DFT results

the gas-phase reaction Ge(OtBu)4 + H2S → Ge(OtBu)3(SH) + tBuOH was studied in PBE0-D3(BJ) (remark: not checked against measurements; the barrier from the reactants' complex may be much higher), where its Δ‡H (one step, 298 K, from separated reactants) equals 90.6 kJ mol⁻¹ and its activation entropy at 298 K and 1 bar for a single step, relative to separated reactants equals -159 J/(mol K). the gas-phase reaction SnF4 + H2O → SnF3(OH) + HF was studied in CCSD(T)//PBE0-D3(BJ) (remark: not checked against measurements; the saddle lies below the separated products; the reactants first form a complex; the barrier from the reactants' complex may be much higher), where its Δ‡H (one step, 298 K, from separated reactants) equals -1.0 kJ mol⁻¹. Within ωB97M-V//PBE0-D3(BJ), the gas-phase reaction Zn(iPr-amd)(C2H5) → ZnH(iPr-amd) + C2H4 (iPr-amd: N,N'-diisopropylacetamidinate) (remark: this method missed its lab check on main-group barriers) is found to have a one-step enthalpy of activation, 298 K of 190.3 kJ mol⁻¹. Within ωB97M-V//ωB97X-D3(BJ), the gas-phase reaction SiHCl₃ + N₂H₄ → SiHCl₂NHNH₂ + HCl (remark: this method missed its lab check on activation energies) is found to have a Δ‡H at 298 K (singlet PES, referenced to separated reactants) of 36.2 kJ mol⁻¹. Within CCSD(T)//ωB97X-D3(BJ), the MoOCl₃ + CH₃Cl abstraction channel of the gas-phase MoOCl₄ + CH₃ reaction (remark: the same calculation in ωB97M-V missed its lab check on activation energies; its basis overbinds saddles with such heavy atoms, so the barrier is probably too low) is found to have an enthalpy of activation at 298 K (doublet pathway, from separated reactants) of 0.0 kJ mol⁻¹. Within CCSD(T)//PBE0-D3(BJ), the gas-phase reaction SeEt2 + H2O → SeEt(OH) + C2H6 (remark: not checked against measurements; the barrier from the reactants' complex may be much higher) is found to have a Δ‡H (one step, 298 K, from separated reactants) of 363.0 kJ mol⁻¹. Within ωB97M-V//ωB97X-D3(BJ), the gas-phase formation of Mo(SiCl₃)Cl₄ and HCl from MoCl₅ and SiHCl₃ by silylation (remark: not checked against measurements) is found to have an enthalpy of activation at 298 K (doublet pathway, from separated reactants) of 106.1 kJ mol⁻¹. Within r2SCAN-D4//ωB97X-D3(BJ), the gas-phase protolysis Rh(C2H4)2Cp + N2H4 → Rh(NH2NH)(C2H4)2 + CpH (remark: the same calculation in ωB97M-V missed its lab check on activation energies; the saddle lies below the separated products) is found to have a Δ‡H at 298 K (singlet PES, referenced to separated reactants) of 101.0 kJ mol⁻¹. the gas-phase abstraction Ni(tmeda)Cl2 + H → Ni(CH3N(CH3)CH2CHN(CH3)CH3)Cl2 + H2 (tmeda: tetramethylethylenediamine) was studied in r2SCAN-D4//ωB97X-D3(BJ) (remark: the same calculation in ωB97M-V missed its lab check on activation energies; spin-contaminated), where its enthalpy of activation at 298 K (doublet pathway, from separated reactants) equals 9.5 kJ mol⁻¹. the gas-phase formation of Ti(SiH₃)(CH₃)Cl₂ and HCl from Ti(CH₃)Cl₃ and SiH₄ by silylation was studied in r2SCAN-D4//ωB97X-D3(BJ) (remark: not checked against measurements; the saddle lies below the separated products), where its Δ‡H at 298 K (singlet PES, referenced to separated reactants) equals 182.2 kJ mol⁻¹. the gas-phase reaction P(NHMe)3 → PH(NHMe)2 + HN=CH2 was studied in ωB97M(2)//PBE0-D3(BJ) (remark: not checked against measurements), where its Δ‡H at 298 K (one step) equals 280.5 kJ mol⁻¹. the gas-phase reaction Si2H6 + HF → SiH2(SiH3)F + H2 was studied in CCSD(T)//PBE0-D3(BJ) (remark: not checked against measurements; the barrier from the reactants' complex may be much higher), where its Δ‡H (one step, 298 K, from separated reactants) equals 141.9 kJ mol⁻¹. the gas-phase reaction Mo(NEt2)6 + NH3 → Mo(NH2)(NEt2)5 + HNEt2 was studied in ωB97M-V//PBE0-D3(BJ) (remark: not checked against measurements; a species has a lower, rearranged form; the barrier from the reactants' complex may be much higher), where its Δ‡H (one step, 298 K, from separated reactants) equals 293.1 kJ mol⁻¹, its apparent Gibbs free energy barrier of the single step at 298 K and 1 bar, relative to infinitely separated reactants equals 347 kJ mol⁻¹, its apparent Gibbs free energy barrier of the single step at 500 K and 1 bar, relative to infinitely separated reactants equals 382 kJ mol⁻¹ and its apparent Gibbs free energy barrier of the single step at 700 K and 1 bar, relative to infinitely separated reactants equals 416 kJ mol⁻¹. Within ωB97M-V//ωB97X-D3(BJ), the gas-phase reaction MoCl5 + cyclo[OSiH2OSiH2OSiH2OSiH2] → Mo(OSiH2OSiH2OSiH2OSiH2Cl)Cl4 (second reactant: a molecular model of a siloxane ring of four Si; surface modeled: silica) (remark: not checked against measurements) is found to have an enthalpy of activation at 298 K (doublet pathway, from separated reactants) of 38.3 kJ mol⁻¹. Within r2SCAN-D4//ωB97X-D3(BJ), the vapor-phase conversion of MoCl₅ to Mo(CH₃N(CH₃)NH)Cl₄ by protonolysis with (CH₃)₂NNH₂ (byproduct HCl) (remark: the same calculation in ωB97M-V missed its lab check on activation energies) is found to have an enthalpy of activation at 298 K (doublet pathway, from separated reactants) of -56.2 kJ mol⁻¹. Within ωB97M-V//ωB97X-D3(BJ), the gas-phase addition reaction of MoO₂I₂ with HI giving MoO(OH)I₃ (remark: not checked against measurements; part of the path wasn't followed, so the barrier may be higher) is found to have a Δ‡H at 298 K (singlet PES, referenced to separated reactants) of 62.8 kJ mol⁻¹. Within ωB97M-V//ωB97X-D3(BJ), the gas-phase formation of Al(SiH₃)(CH₃)₂ and SiH₄ from AlH(CH₃)₂ and Si₂H₆ by silylation (remark: not checked against measurements) is found to have a Δ‡H at 298 K (singlet PES, referenced to separated reactants) of 65.9 kJ mol⁻¹. the gas-phase reaction SiCl₄ + CH₃OH → SiCl₃OCH₃ + HCl was studied in PW6B95-D3(BJ)//ωB97X-D3(BJ) (remark: the same calculation in ωB97M-V missed its lab check on activation energies), where its Δ‡H at 298 K (singlet PES, referenced to separated reactants) equals 66.8 kJ mol⁻¹. the gas-phase reaction PH2(tBu) + H2O → PH2(OH) + isobutane was studied in CCSD(T)//PBE0-D3(BJ) (remark: not checked against measurements; the barrier from the reactants' complex may be much higher), where its Δ‡H (one step, 298 K, from separated reactants) equals 305.0 kJ mol⁻¹. the gas-phase reaction BCl2(OtBu) → BCl2(OH) + Me2C=CH2 was studied in ωB97M-V//PBE0-D3(BJ) (remark: not checked against measurements), where its Δ‡H at 298 K (one step) equals 193.0 kJ mol⁻¹, its ΔG‡ (298 K, 1 bar), one step equals 185 kJ mol⁻¹, its ΔG‡ (500 K, 1 bar), one step equals 180 kJ mol⁻¹ and its ΔG‡ (700 K, 1 bar), one step equals 177 kJ mol⁻¹. Within r2SCAN-D4//PBE0-D3(BJ), the gas-phase reaction Mg(iPr-amd)2 + NH3 → Mg(NH2)(iPr-amd) + HiPr-amd (iPr-amd: N,N'-diisopropylacetamidinato) (remark: not checked against measurements; the saddle lies below the separated products; the reactants first form a complex; the barrier from the reactants' complex may be much higher) is found to have a Δ‡H (one step, 298 K, from separated reactants) of -21.6 kJ mol⁻¹. Within ωB97M-V//ωB97X-D3(BJ), the ligand-exchange pathway from SiCl₄ + AlI₃ to SiCl₃I + AlClI₂ in the gas phase (remark: not checked against measurements) is found to have a Δ‡H at 298 K (singlet PES, referenced to separated reactants) of 73.2 kJ mol⁻¹. the gas-phase reaction In(OEt)3 → InH(OEt)2 + MeCHO was studied in CCSD(T)//PBE0-D3(BJ) (remark: not checked against measurements), where its Δ‡H at 298 K (one step) equals 130.8 kJ mol⁻¹. the gas-phase reaction Si(CH3)2(N(CH3)2)2 + Si(OH)(OSiH3)3 → Si(OH)(CH3)2(N(CH3)2) + Si(OSiH3)3(N(CH3)2) (second reactant: a molecular model of a lone silanol; surface modeled: silica) was studied in ωB97M-V//ωB97X-D3(BJ) (remark: not checked against measurements), where its Δ‡H at 298 K (singlet PES, referenced to separated reactants) equals 63.7 kJ mol⁻¹.